Computed values

Within r2SCAN+U, BiCuTeO6 (space group P2/c) is found to have a mean Bader basin volume (Cu) of 12.6 Å³, a mean Bader basin volume (Bi) of 15.8 Å³, a mean Bader basin volume (Te) of 8.7 Å³ and a mean Bader basin volume (O) of 14.5 Å³.
Within r2SCAN+rVV10 shifted to the HSE06 gap, CsKZrS3 (space group C2/c) is found to have an onset of direct absorption at 1 per μm of 3.12 eV, a calculated onset above band gap of 0.12 eV, an onset of direct absorption at 10 per μm of 3.44 eV, a direct absorption at 589 nm of 0.00 per μm and an efficiency of an ideal solar cell 0.5 μm thick by direct absorption of 3.1 %.
Ti4NbPt5 (space group P4/mmm) was studied in r²SCAN, where its colour CIELAB (L*) equals 80, its colour CIELAB (a*) equals 0.00, its colour CIELAB (b*) equals 7 and its colour CIELAB (C*) equals 7.
Within r²SCAN, CaIr(BO3)2 (space group R-3) is found to have a shear modulus of 54.9 GPa, a Young's modulus of 146 GPa, a Poisson ratio of 0.33, a density of 5.48 g/cm³, a hydrostatic bulk modulus of 132 GPa and a universal anisotropy index of 1.4.